Simulation summary

formula & symmetry & theory & B0 [GPa] \\
\hline
orthorhombic AuTa₂S₄ & No. 44 & r²SCAN & 74 \\